## Cs2NaGaF6 (Fm-3m)
r2SCAN results
hole self-trapping energy: 1.53 eV
depth of the self-trapped hole's level: 4.09 eV

## WC-type HfS(0001) surface
r2SCAN results
surface energy: 1.8 J/m2

## ordered Mg0.75Hg0.25Te(110) surface (P-43m)
r²SCAN+rVV10 results
surface energy: 0.4 J/m2

## sodium tungsten oxide (NaWO3) (C2/m), u: 4.0, double counting: following, kelvin: 600
r²SCAN+DMFT at 600 K with U = 4 eV results
magnetic ions' share of the states at the poorer edge of the gap by DMFT, taken as 0 if there is no gap or a wide band sets it: 0.00 %

## aluminum hafnium oxide (Al2HfO5) (Cmcm), (110) surface, against: GaAs
r2SCAN results
remark: a learned potential puts a cut that couldn't be used 0.23 J/m² lower; the crystal distorts in a learned potential
semilocal ionisation energy: 6.65 eV
semilocal electron affinity: 0.83 eV

## lead lanthanum telluride (Pb4LaTe5) (I4/mmm)
r2SCAN results
volume: 35 Å³/atom

## potassium indium sulfide (K3InS3) (C2/m)
r2SCAN results
density: 2.52 g/cm³
energy above competing phases: -28 meV/atom
cohesive energy: 3.25 eV/atom

## InCs2BTe5 (Pc)
r²SCAN+rVV10 results
net magnetic moment: 0.0 μB/atom

## Ti3Cu2Ga intermetallic (Fd-3m)
r2SCAN results
net magnetic moment: 0.5 μB/atom

## K4SnS4 (P-43n)
r²SCAN+rVV10 results
computed band gap: 3.1 eV

## Bi2Se2S (R-3m)
r2SCAN results
formation energy: -0.4 eV/atom

## Zr5CTe3 (Pnma)
PBEsol results
density: 7.17 g/cm³
energy above competing phases: 178 meV/atom
states at Fermi level: 0.55 per eV per atom

## hafnium niobium copper silicide (Hf2Nb3CuSi3) (Pnma)
r2SCAN results
density: 8.77 g/cm³
energy above competing phases: 39 meV/atom
cohesive energy: 6.22 eV/atom
states at Fermi level: 0.45 per eV per atom

## Li7CaBi intermetallic (P3m1)
r²SCAN+rVV10 results
density: 2.49 g/cm³
energy above competing phases: 102 meV/atom
cohesive energy: 2.01 eV/atom
states at Fermi level: 0.30 per eV per atom

## LiVO2(OH)2 (P21)
r²SCAN+rVV10 results
formation energy: -1.9 eV/atom

## Ca3V12O29(BO3) (P1), (011) surface
r2SCAN results
surface energy: 0.5 J/m2

## AlGaLiSbO6 (Pna21)
r2SCAN results
density: 5.21 g/cm³
energy above competing phases: 53 meV/atom
cohesive energy: 4.99 eV/atom

## Sn11AgPd11ScLa12 (Amm2)
r2SCAN results
density: 8.14 g/cm³
energy above competing phases: 33 meV/atom
cohesive energy: 4.67 eV/atom
states at Fermi level: 0.32 per eV per atom

## PdLaNH2 (P4/mmm)
r2SCAN results
shear modulus: 70 GPa
Young's modulus: 180 GPa

## RhGeP(110) surface (Pmn21)
RPBE results
adsorption energy of H by RPBE: -0.41 eV
adsorption energy of S by RPBE: -0.50 eV
adsorption energy of H less that of S by RPBE: 0.08 eV

## Zr4BC(011) surface (Imma)
r2SCAN results
surface energy: 2.0 J/m2

## Y2La3BaSb2Te4 (P4/mmm)
r²SCAN+rVV10 results
net magnetic moment: 0.0 μB/atom

## FeRuGa6 intermetallic (Cmmm), (021) surface
r2SCAN results
remark: on (021), with the saddle 0.73 eV below the gas
barrier to splitting gaseous H2 in r2SCAN: 0 eV

## cobalt gold oxide (CoAuO2) (P63/mmc)
r²SCAN+U results
shear modulus: 77 GPa
Young's modulus: 206 GPa